DFT results

bcc Fe Σ3[1-10](110)/(114) ATGB | PBEsol (remark: not checked against measurements; a lower structure may exist; the boundary has opposed moments; the cleaved cell has opposed moments) | work of separation of the interface: 4.50 J/m²
Σ51 (551)[1-10] symmetric tilt grain boundary in bcc Mo | RPBE (remark: not checked against measurements) | work of separation of the interface: 3.95 J/m²
Σ5 (001) twist grain boundary in rock-salt TiC | PBEsol (remark: not checked against measurements) | work of separation of the interface: 2.13 J/m²
junction of one Al-terminated and one Al<sub>2</sub>-terminated θ-CuAl<sub>2</sub>(110) electrode separated by a layer of Cl with an areal density of 8.2 atoms nm⁻², listed from the bottom up, close-packed rows parallel | r2SCAN (remark: this method missed its lab check; an idealized interface; a small or negative work is unsure) | lowest work of separation over all cuts: 0.03 J/m²